Relaxed structures from a DFT study of Ga on As's site at the Ga core of the Lomer edge dislocation in GaAs (F-43m)

They can include metastable forms and reference structures, such as a clean host or a free molecule. Learned potentials proposed many of the starting structures, and made any amorphous part.

The defect in the dipole's cell (As279Ga281), relaxed in r2SCAN:
560
Lattice="19.9079 -20.1493 -2.0116 19.9108 20.1493 1.9971 0 0 16.0337" pbc="T T T"
Ga 19.976 -18.011 -0.016
As 22.056 -16.553 -0.006
As 18.091 -16.521 -0.014
Ga 24.432 -12.27 -0.01
Ga 20.438 -12.244 -0.01
Ga 16.542 -12.142 -0.007
Ga 12.631 -11.99 -0.006
As 26.512 -10.868 -0.01
As 18.525 -10.75 -0.008
As 22.449 -10.802 -0.01
As 10.612 -10.689 -0.003
As 14.631 -10.679 -0.007
Ga 8.629 -6.734 0.021
Ga 12.564 -6.663 -0.014
Ga 16.474 -6.561 -0.008
Ga 20.348 -6.469 -0.01
Ga 24.369 -6.461 -0.011
Ga 28.472 -6.368 -0.012
Ga 32.604 -6.366 -0.014
As 10.561 -5.357 0
As 14.473 -5.222 -0.006
As 18.328 -5.032 -0.009
As 22.302 -5.024 -0.01
As 26.352 -4.971 -0.011
As 34.725 -4.969 -0.013
As 30.538 -4.849 -0.01
Ga 9.334 -1.215 0.016
Ga 11.775 -1.248 -0.012
Ga 5.668 -0.783 0.042
Ga 15.635 -0.815 -0.004
Ga 1.627 -0.739 -0.01
Ga 19.667 -0.744 -0.008
Ga 23.717 -0.703 -0.009
Ga 37.372 -0.697 -0.017
Ga 27.82 -0.627 -0.011
Ga 33.262 -0.623 -0.014
As 6.7 -5.301 0.08
As 19.571 -19.401 1.996
Ga 18.299 -15.099 1.992
Ga 22.26 -15.126 1.996
As 20.327 -13.663 1.996
As 24.347 -13.717 1.997
As 16.479 -13.524 1.995
Ga 10.618 -9.355 2.007
Ga 18.518 -9.355 1.995
Ga 22.446 -9.356 1.993
Ga 26.5 -9.378 1.993
Ga 30.534 -9.383 1.992
Ga 14.611 -9.328 1.994
As 8.6 -8.057 2.025
As 12.604 -8.01 1.993
As 16.562 -7.929 1.996
As 20.457 -7.892 1.994
As 24.457 -7.919 1.993
As 28.515 -7.862 1.993
Ga 10.585 -4.026 2.011
Ga 14.361 -3.857 1.996
Ga 6.813 -3.837 2.032
Ga 18.138 -3.621 1.996
Ga 22.116 -3.594 1.995
Ga 26.217 -3.518 1.994
Ga 34.856 -3.514 1.992
Ga 30.538 -3.356 1.993
As 8.767 -2.505 2.014
As 12.409 -2.509 1.995
As 5.112 -2.177 2.03
As 16.086 -2.21 1.996
As 20.03 -2.149 1.995
As 24.049 -2.121 1.994
As 37.019 -2.115 1.988
As 28.225 -2.027 1.993
As 32.847 -2.025 1.99
Ga 13.034 1.919 2.001
Ga 8.242 1.977 2.034
Ga 4.074 2.118 2.009
Ga 17.167 2.095 1.996
Ga 21.184 2.137 1.995
Ga 25.129 2.194 1.995
Ga 35.941 2.199 1.987
Ga 28.8 2.669 1.993
Ga 32.269 2.671 1.991
As 10.641 3.156 2.018
As 6.261 3.494 2.012
As 14.984 3.467 1.996
As 19.09 3.574 1.996
As 23.066 3.622 1.996
As 26.774 3.917 1.993
As 34.293 3.921 1.99
As 30.534 4.266 1.992
Ga 8.606 7.739 2.002
Ga 12.642 7.739 2.001
Ga 16.713 7.865 1.998
Ga 20.701 7.884 1.997
Ga 24.594 7.986 1.996
Ga 28.511 8.152 1.994
As 10.624 9.262 2.001
As 14.642 9.278 1.999
As 18.694 9.33 1.998
As 22.61 9.376 1.997
As 26.501 9.448 1.997
Ga 24.605 13.52 2.032
Ga 16.799 13.693 1.994
Ga 20.799 13.662 1.999
As 18.869 15.131 1.993
As 22.81 15.102 1.998
Ga 19.962 -17.999 4.001
As 18.081 -16.511 4.001
As 22.048 -16.549 4
Ga 24.429 -12.264 3.998
Ga 20.434 -12.239 4
Ga 16.543 -12.144 4
Ga 12.636 -11.993 4.006
As 26.511 -10.865 3.998
As 22.446 -10.798 3.998
As 10.618 -10.694 4.011
As 14.633 -10.679 3.999
As 18.523 -10.747 4.001
Ga 8.623 -6.685 4.01
Ga 12.585 -6.675 4.003
Ga 16.482 -6.56 4.001
Ga 20.355 -6.471 4
Ga 24.371 -6.461 3.998
Ga 28.471 -6.367 3.997
Ga 32.596 -6.367 3.996
As 10.6 -5.365 4.008
As 6.719 -5.235 4.01
As 14.486 -5.22 4
As 18.339 -5.034 4
As 22.307 -5.024 3.999
As 26.353 -4.971 3.998
As 34.71 -4.97 3.995
As 30.533 -4.848 3.997
Ga 9.384 -1.219 4.013
Ga 11.817 -1.231 4.006
Ga 5.553 -0.816 4.026
Ga 15.661 -0.819 4.003
Ga 1.559 -0.739 4.006
Ga 19.679 -0.745 4
Ga 23.721 -0.704 3.999
Ga 37.344 -0.698 3.994
Ga 27.82 -0.627 3.997
Ga 33.249 -0.624 3.995
As 13.467 0.535 4.004
As 7.751 0.558 4.007
As 3.688 0.713 4.011
As 17.542 0.692 4
As 21.577 0.737 3.999
As 25.621 0.806 3.999
As 35.445 0.814 3.993
As 29.29 1.333 3.997
As 31.779 1.335 3.996
Ga 10.632 4.673 4.016
Ga 6.407 4.936 4.009
Ga 14.828 4.913 4.002
Ga 18.88 4.998 4
Ga 22.848 5.037 4
Ga 26.682 5.288 3.998
Ga 34.379 5.296 3.994
Ga 30.532 5.565 3.997
As 8.588 6.239 4.008
As 12.664 6.24 4.008
As 16.795 6.409 4.001
As 20.812 6.461 4.001
As 24.666 6.61 4
As 28.519 6.819 3.999
As 32.54 6.826 3.996
Ga 14.658 10.771 4
Ga 18.695 10.776 4.003
Ga 22.601 10.756 4.011
Ga 26.51 10.777 4.01
As 16.698 12.23 4
As 20.68 12.237 4.004
As 24.558 12.167 4.029
As 12.644 12.288 4.003
Ga 23.001 16.523 4.005
Ga 19.044 16.56 4
As 21.12 18.009 3.995
As 19.571 -19.401 6.007
Ga 18.299 -15.097 6.01
Ga 22.259 -15.125 6.003
As 20.327 -13.661 6.004
As 24.346 -13.716 6.001
As 16.479 -13.52 6.009
Ga 18.52 -9.354 6.006
Ga 22.447 -9.357 6.004
Ga 26.5 -9.378 6.003
Ga 30.532 -9.384 6.001
Ga 10.613 -9.342 6.009
Ga 14.619 -9.335 6.006
As 8.601 -8.032 6.01
As 12.615 -8.019 6.007
As 16.565 -7.928 6.007
As 20.46 -7.893 6.005
As 24.458 -7.92 6.003
As 28.514 -7.862 6.002
Ga 10.6 -4.024 6.008
Ga 6.833 -3.864 6.01
Ga 14.372 -3.861 6.007
Ga 18.146 -3.623 6.005
Ga 22.12 -3.595 6.004
Ga 26.218 -3.518 6.002
Ga 34.848 -3.516 6.001
Ga 30.535 -3.357 6.001
As 8.777 -2.507 6.008
As 12.427 -2.51 6.008
As 5.117 -2.21 6.012
As 16.096 -2.212 6.006
As 20.036 -2.149 6.005
As 24.052 -2.121 6.004
As 37.009 -2.116 5.999
As 28.225 -2.027 6.002
As 32.841 -2.024 6.001
Ga 8.184 1.927 6.01
Ga 13.036 1.922 6.007
Ga 4.06 2.118 6.012
Ga 17.169 2.095 6.005
Ga 21.185 2.136 6.004
Ga 25.129 2.192 6.004
Ga 35.936 2.202 5.998
Ga 28.799 2.669 6.002
Ga 32.268 2.671 6
As 10.62 3.134 6.009
As 6.246 3.491 6.01
As 14.986 3.469 6.007
As 19.091 3.574 6.005
As 23.066 3.621 6.004
As 26.774 3.915 6.002
As 34.29 3.924 6
As 30.533 4.265 6
Ga 8.606 7.744 6.008
Ga 12.647 7.747 6.007
Ga 16.712 7.863 6.007
Ga 20.697 7.879 6.009
Ga 24.594 7.981 6.008
Ga 28.515 8.148 6.006
As 10.625 9.265 6.008
As 14.644 9.283 6.006
As 18.692 9.328 6.007
As 22.607 9.367 6.013
As 26.504 9.439 6.013
Ga 24.638 13.572 6.01
Ga 16.782 13.687 6.007
Ga 20.782 13.665 6.006
As 18.84 15.125 6.004
As 22.79 15.106 6.006
Ga 19.976 -18.01 8.018
As 22.055 -16.55 8.004
As 18.091 -16.52 8.015
Ga 24.432 -12.269 8.008
Ga 20.438 -12.242 8.011
Ga 16.542 -12.14 8.014
Ga 12.636 -11.991 8.011
As 26.512 -10.868 8.006
As 22.449 -10.801 8.009
As 10.617 -10.692 8.008
As 14.631 -10.676 8.015
As 18.525 -10.748 8.011
Ga 8.623 -6.684 8.009
Ga 12.585 -6.675 8.011
Ga 16.482 -6.56 8.013
Ga 20.355 -6.471 8.01
Ga 24.371 -6.461 8.008
Ga 28.471 -6.367 8.006
Ga 32.595 -6.367 8.006
As 10.6 -5.365 8.009
As 6.719 -5.235 8.01
As 14.486 -5.22 8.014
As 18.339 -5.034 8.01
As 22.307 -5.024 8.009
As 26.353 -4.971 8.007
As 34.71 -4.97 8.006
As 30.533 -4.848 8.006
Ga 9.383 -1.218 8.003
Ga 11.817 -1.231 8.011
Ga 5.553 -0.815 7.998
Ga 15.661 -0.819 8.009
Ga 1.559 -0.739 8.018
Ga 19.679 -0.745 8.009
Ga 23.721 -0.704 8.008
Ga 37.344 -0.698 8.005
Ga 27.82 -0.627 8.007
Ga 33.249 -0.624 8.005
As 13.467 0.535 8.01
As 7.751 0.558 8.014
As 3.687 0.713 8.012
As 17.542 0.692 8.01
As 21.577 0.737 8.009
As 25.621 0.806 8.009
As 35.445 0.814 8.004
As 29.29 1.333 8.007
As 31.779 1.335 8.006
Ga 10.632 4.674 8
Ga 6.407 4.937 8.011
Ga 14.827 4.913 8.011
Ga 18.876 4.994 8.01
Ga 22.847 5.032 8.01
Ga 26.683 5.284 8.008
Ga 34.382 5.293 8.007
Ga 30.536 5.56 8.006
As 8.588 6.24 8.009
As 12.663 6.242 8.007
As 16.794 6.408 8.012
As 20.809 6.454 8.01
As 24.665 6.603 8.008
As 28.522 6.812 8.007
As 32.544 6.822 8.006
Ga 14.654 10.769 8.012
Ga 18.693 10.776 8.011
Ga 22.609 10.772 8.008
Ga 26.512 10.797 8.007
As 16.692 12.226 8.012
As 20.676 12.24 8.01
As 24.562 12.197 8.008
As 12.641 12.287 8.013
Ga 22.985 16.52 8.01
Ga 19.029 16.555 8.011
As 21.105 18.006 8.009
As 19.609 -19.422 10.025
Ga 18.301 -15.096 10.015
Ga 22.267 -15.136 10.014
As 20.334 -13.668 10.014
As 24.352 -13.724 10.01
As 16.48 -13.522 10.016
Ga 10.617 -9.354 10.011
Ga 18.519 -9.355 10.016
Ga 22.447 -9.357 10.014
Ga 26.5 -9.38 10.012
Ga 30.533 -9.385 10.011
Ga 14.611 -9.326 10.02
As 8.599 -8.056 9.995
As 12.603 -8.008 10.023
As 16.563 -7.929 10.017
As 20.458 -7.893 10.015
As 24.458 -7.92 10.012
As 28.515 -7.863 10.011
Ga 10.585 -4.025 10.006
Ga 14.361 -3.857 10.018
Ga 6.812 -3.836 9.989
Ga 18.138 -3.621 10.014
Ga 22.116 -3.594 10.013
Ga 26.217 -3.518 10.011
Ga 34.856 -3.514 10.009
Ga 30.538 -3.356 10.01
As 8.767 -2.505 10.001
As 12.409 -2.509 10.022
As 5.112 -2.176 9.995
As 16.086 -2.21 10.016
As 20.03 -2.149 10.015
As 24.049 -2.121 10.013
As 37.019 -2.115 10.011
As 28.225 -2.027 10.011
As 32.847 -2.024 10.011
Ga 13.034 1.918 10.013
Ga 8.242 1.978 9.986
Ga 4.073 2.121 10.014
Ga 17.166 2.094 10.015
Ga 21.183 2.135 10.014
Ga 25.129 2.192 10.014
Ga 35.942 2.199 10.011
Ga 28.801 2.668 10.012
Ga 32.27 2.67 10.012
As 10.64 3.157 9.999
As 6.261 3.495 10.007
As 14.983 3.466 10.018
As 19.089 3.573 10.016
As 23.065 3.62 10.015
As 26.775 3.914 10.013
As 34.294 3.921 10.012
As 30.535 4.264 10.012
Ga 8.606 7.74 10.016
Ga 12.642 7.74 10.016
Ga 16.711 7.864 10.015
Ga 20.696 7.879 10.01
Ga 24.594 7.982 10.008
Ga 28.515 8.148 10.008
As 10.624 9.263 10.017
As 14.641 9.279 10.017
As 18.692 9.329 10.015
As 22.606 9.367 10.004
As 26.504 9.439 10.002
Ga 24.637 13.572 10.006
Ga 16.782 13.686 10.017
Ga 20.781 13.665 10.014
As 18.84 15.125 10.017
As 22.79 15.106 10.013
As 6.698 -5.298 11.942
Ga 19.979 -18.001 12.018
As 22.07 -16.564 12.017
As 18.093 -16.517 12.018
Ga 24.433 -12.273 12.016
Ga 20.439 -12.244 12.017
Ga 16.542 -12.142 12.02
Ga 12.632 -11.989 12.021
As 26.512 -10.87 12.015
As 18.526 -10.751 12.019
As 22.45 -10.804 12.016
As 10.612 -10.689 12.02
As 14.631 -10.679 12.02
Ga 8.627 -6.732 12
Ga 12.563 -6.662 12.03
Ga 16.474 -6.56 12.021
Ga 20.348 -6.468 12.019
Ga 24.369 -6.461 12.016
Ga 28.472 -6.368 12.015
Ga 32.603 -6.367 12.015
As 10.559 -5.356 12.016
As 14.473 -5.222 12.021
As 18.328 -5.031 12.02
As 22.302 -5.024 12.017
As 26.352 -4.971 12.015
As 34.724 -4.969 12.014
As 30.538 -4.849 12.013
Ga 9.334 -1.214 11.999
Ga 11.775 -1.248 12.028
Ga 5.663 -0.779 11.984
Ga 15.634 -0.816 12.017
Ga 1.626 -0.738 12.034
Ga 19.667 -0.744 12.018
Ga 23.717 -0.703 12.017
Ga 37.372 -0.697 12.016
Ga 27.82 -0.628 12.016
Ga 33.262 -0.624 12.015
As 13.429 0.525 12.023
As 7.792 0.635 11.973
As 3.735 0.71 12.006
As 17.524 0.688 12.02
As 21.569 0.735 12.019
As 25.619 0.805 12.018
As 35.463 0.807 12.015
As 29.293 1.331 12.015
As 31.783 1.332 12.016
Ga 10.627 4.667 12.017
Ga 6.412 4.926 12.02
Ga 14.827 4.913 12.02
Ga 18.879 4.999 12.019
Ga 22.848 5.037 12.017
Ga 26.682 5.288 12.015
Ga 34.38 5.297 12.014
Ga 30.532 5.565 12.015
As 8.588 6.237 12.02
As 12.66 6.236 12.02
As 16.794 6.41 12.02
As 20.811 6.461 12.018
As 24.666 6.61 12.015
As 28.519 6.82 12.015
As 32.54 6.827 12.014
Ga 14.656 10.769 12.022
Ga 18.695 10.776 12.018
Ga 22.601 10.756 12.006
Ga 26.509 10.777 12.005
As 16.696 12.228 12.023
As 20.679 12.237 12.015
As 24.558 12.168 11.986
As 12.643 12.287 12.022
Ga 23.001 16.523 12.015
Ga 19.044 16.56 12.021
As 21.119 18.009 12.024
As 19.609 -19.423 14.01
Ga 18.3 -15.097 14.02
Ga 22.267 -15.136 14.019
As 20.334 -13.669 14.02
As 24.352 -13.724 14.021
As 16.48 -13.522 14.023
Ga 18.519 -9.357 14.022
Ga 22.447 -9.358 14.02
Ga 26.5 -9.381 14.019
Ga 30.534 -9.386 14.018
Ga 10.607 -9.349 14.026
Ga 14.613 -9.331 14.024
As 8.591 -8.04 14.027
As 12.603 -8.016 14.024
As 16.562 -7.93 14.023
As 20.457 -7.893 14.021
As 24.458 -7.921 14.019
As 28.515 -7.864 14.018
Ga 6.807 -4.155 14.029
Ga 10.431 -4.036 14.025
Ga 14.299 -3.867 14.024
Ga 18.103 -3.618 14.022
Ga 22.102 -3.593 14.021
Ga 26.215 -3.518 14.019
Ga 34.899 -3.517 14.017
Ga 30.549 -3.362 14.018
As 12.307 -2.553 14.025
As 8.544 -2.441 14.025
As 16.029 -2.214 14.023
As 20.005 -2.151 14.022
As 24.04 -2.122 14.021
As 37.1 -2.127 14.016
Ga 5.451 -1.997 14.028
As 28.227 -2.028 14.019
As 32.876 -2.03 14.018
Ga 13.025 1.924 14.024
Ga 8.217 1.95 14.026
Ga 4.084 2.094 14.028
Ga 17.163 2.097 14.022
Ga 21.183 2.138 14.021
Ga 25.128 2.194 14.021
Ga 35.944 2.202 14.016
Ga 28.801 2.669 14.019
Ga 32.27 2.672 14.018
As 10.627 3.147 14.025
As 6.258 3.489 14.026
As 14.98 3.467 14.024
As 19.088 3.574 14.023
As 23.065 3.622 14.022
As 26.774 3.916 14.019
As 34.294 3.922 14.017
As 30.534 4.266 14.018
Ga 8.607 7.737 14.026
Ga 12.642 7.738 14.025
Ga 16.713 7.865 14.024
Ga 20.701 7.884 14.022
Ga 24.594 7.986 14.019
Ga 28.511 8.152 14.019
As 10.624 9.261 14.026
As 14.641 9.278 14.025
As 18.694 9.33 14.023
As 22.61 9.376 14.019
As 26.501 9.448 14.018
Ga 24.605 13.521 13.984
Ga 16.798 13.692 14.028
Ga 20.798 13.662 14.02
As 18.867 15.13 14.028
As 22.808 15.102 14.02
As 13.429 0.526 16.025
As 3.738 0.706 16.048
As 17.525 0.689 16.025
As 21.57 0.736 16.024
As 25.619 0.806 16.025
As 35.462 0.807 16.016
As 29.292 1.332 16.023
As 31.783 1.332 16.021
Ga 10.627 4.666 16.034
Ga 6.412 4.926 16.034
Ga 14.827 4.913 16.027
Ga 18.879 4.999 16.026
Ga 22.848 5.038 16.025
Ga 26.682 5.289 16.023
Ga 34.38 5.296 16.021
Ga 30.531 5.565 16.022
As 8.588 6.237 16.032
As 12.66 6.236 16.03
As 16.795 6.409 16.027
As 20.812 6.462 16.026
As 24.665 6.611 16.024
As 28.519 6.82 16.023
As 32.54 6.826 16.021
Ga 14.657 10.768 16.029
Ga 18.698 10.777 16.027
Ga 22.611 10.766 16.025
Ga 26.503 10.788 16.024
As 16.698 12.226 16.028
As 20.683 12.24 16.026
As 24.56 12.196 16.025
As 12.644 12.286 16.029
Ga 23.342 16.457 16.025
Ga 19.167 16.566 16.027
As 21.362 17.959 16.026
As 7.793 0.634 16.08
